First-principles data

## PbLaAlS4 (lead lanthanum aluminum sulfide) (space group P2_1/m)
DFT (r2SCAN) results
mean distance between the lead site and the 8 closest atoms: 3.173 Å

## Li2PbGeS3Se (space group Cm)
hybrid DFT (HSE06) results
mean distance between the lead site and the 8 closest atoms: 3.193 Å

## PbCr2O5 (lead chromium oxide) (space group P2_1/m)
DFT (PBEsol) results
remark: not the ground state
mean distance between the lead site and the 8 closest atoms: 2.657 Å